Calculated properties

We ran r2SCAN meta-GGA on K<sub>16</sub>Mo<sub>7</sub>O<sub>29</sub> [Pm] and found that its theoretical density is 2.90 g/cm3, its ΔE vs. competing phases is 40 meV atom⁻¹ and its atomisation energy per atom is 4.80 eV per atom. We ran HSE06, as a correction to r2SCAN+rVV10 on the (001) surface of TlGaO2(OH)2 [P21/c] and found that its HSE06 depth of the valence band maximum below the vacuum level is 7.83 eV and its EA (HSE06, most stable surface) is 5.06 eV. When ordered ThMg<sub>0.5</sub>Zn<sub>0.5</sub>AsN [P-4m2] is calculated with HSE06 hybrid DFT, the theoretical E<sub>g</sub> is 1.55 eV. When Co<sub>8</sub>OsO<sub>4</sub>(SO<sub>4</sub>)<sub>7</sub> [Pm] is calculated with r2SCAN+U, the modulus of rigidity (G) is 34 GPa and the tensile modulus is 88 GPa. When SiPSe [C2] is calculated with r2SCAN+rVV10, the modulus of rigidity (G) is 19 GPa and the tensile modulus is 46 GPa. When the (001) Pd<sub>2</sub>PtSe surface [Cmcm] (slab: large) is calculated with RPBE, the RPBE adsorption energy of O is 1.77 eV, the OH adsorption energy using the revised PBE functional of Hammer, Hansen and Nørskov is 0.81 eV and the difference in adsorption energy (O minus OH) calculated with the RPBE functional is 0.95 eV. When PdAsP [Pbcn] is calculated with r2SCAN meta-GGA, the magnetic moment is 0.00 μB per atom. When TeSe2 [P-3m1] is calculated with r2SCAN+rVV10, the cell volume per atom is 27.4 A^3/atom. When Cs<sub>3</sub>Ta<sub>2</sub>As<sub>4</sub>O<sub>12</sub>Cl [P2<sub>1</sub>/m] is calculated with HSE06 hybrid DFT, the theoretical E<sub>g</sub> is 4.51 eV. We ran r2SCAN meta-GGA on Zn<sub>3</sub>In<sub>2</sub>O<sub>6</sub> [R3m] and found that its modulus of rigidity (G) is 48 GPa and its tensile modulus is 131 GPa. We ran r2SCAN+rVV10 on PbSn3(SO4)4F8 [P1] and found that its bulk modulus B<sub>0</sub> is 48 GPa. When 1T-hafnium(IV) telluride [P-3m1] is calculated with r2SCAN+D4, the magnetic moment is 0.00 μB per atom.